Calculated properties

Formula, Space group, System, measured, Theory, Remark, E_vac − E_CBM [eV]
RuSe2, Pa-3, "(001) surface, 8.9 Å film", -, HSE06@PBE, -, 4.14
rhombohedral In2S3 (indium sulfide), "R-3c, rhombohedral", "(0001) surface plane, 5.9 Å film", -, GGA-PBE, -, 4.48
CuPt-type In0.5Ga0.5P (11-20) surface, -, 4.0 Å film, -, DFT-LDA, -, 3.93
zinc-blende silicon carbide (110) surface, -, "10.8 Å film, hydrogen-capped", -, GGA-PBE, -, 3.26
rhombohedral Ga2GeTe (11-20) surface, "R3m, rhombohedral", 6.2 Å film, -, r2SCAN+D3(BJ), -, 4.79
Ge5Si, Imm2, "(010) surface, 12.0 Å film, hydrogen-capped", -, HSE06@PBE, -, 3.34
PtSnSSe3, -, sheet, -, r²SCAN, doubtful, 4.88
B1 lead sulfide (001) surface, -, 12.0 Å film, PbS (Fm-3m): electron affinity = 4.6 eV (300 K), GGA-PBE, -, 3.15
anti-Ruddlesden-Popper Ca4P2O (100) surface, -, 4.5 Å film, -, PBE+D3(BJ), -, 1.80
Na4ZrCO6, C2, "(100) surface, 4.7 Å film", -, GGA-PBE, -, 1.71
HfSSe, -, "neutral point defect Vac(Hf) in a sheet, 36-atom cell", -, WC, doubtful, 6.01
cubic InSr2PO6 (110) surface, "Fm-3m, cubic", 10.9 Å film, -, PBEsol+D3(BJ), -, 4.98
monoclinic B3Al2As5 (100) surface, "C2, monoclinic", 12.4 Å film, -, r²SCAN, -, 3.73
monoclinic ordered Ge0.5Si0.5O2 (001) surface, "P21, monoclinic", 14.1 Å film, -, GGA-PBEsol, -, 5.21
monoclinic WSSe, "Pm, monoclinic", "sheet, 3 layers", -, optB86b-vdW, doubtful, 3.54
monoclinic ordered AlP0.5As0.5 (010) surface, "Cm, monoclinic", 6.0 Å film, -, GGA-PBE, -, 5.08
1T-HfSe2, P-3m1, "sheet, 2 layers", -, DFT-LDA, -, 5.31
La2ScInO6, P21/c, "(010) surface, 8.6 Å film", -, GGA-PBE, -, 2.83
trigonal InGa2As2Bi (11-20) surface, "P3m1, trigonal", 8.6 Å film, -, PBE+D3(BJ), -, 3.98
chalcopyrite silver aluminum sulfide (110) surface, "I-42d, tetragonal", 9.9 Å film, -, HSE, -, 3.64
orthorhombic ordered MoS0.5Se1.5, "Pmn21, orthorhombic", "sheet, 2 layers", -, DFT-LDA, doubtful, 4.68
Si3N4 (silicon nitride), -, "(0001) film, about 7 Å thick, with P for the outermost N", -, HSE06@PBE, -, 3.90
tetragonal GaScAlN3 (110) surface, "I4mm, tetragonal", 4.3 Å film, -, GGA-PBEsol, -, 2.87
tetragonal SnHfS4 (110) surface, "I41/a, tetragonal", 6.6 Å film, -, GGA-PBE, -, 5.40
monoclinic AlNO4 (001) surface, "P21, monoclinic", 7.9 Å film, -, PBE+D3, -, 6.63
trigonal GaSc2N3 (10-10) surface, "P-3m1, trigonal", 5.5 Å film, -, PW91, -, 3.18
orthorhombic HfO2 (hafnium oxide), "Pca21, orthorhombic", "(100) surface plane, 10.4 Å film", HfO2 (phase not stated): electron affinity = 2.5 eV, SCAN, -, 2.96
orthorhombic SnTiS4 (110) surface, "Imma, orthorhombic", 5.1 Å film, -, GGA-PBE, -, 5.18
InAlO3, R3m, "(11-20) surface, 8.1 Å film", -, HSE06@PBE, -, 4.55
trigonal ZrSSe, "P-3m1, trigonal", "sheet, 1 layer", -, PBE0@PBE, -, 4.38
TaNbO5, P21/m, "(010) surface, 7.7 Å film", -, GGA-PBE, -, 4.13
Sc2F3Br3, -, sheet, -, DFT-LDA, doubtful, 3.71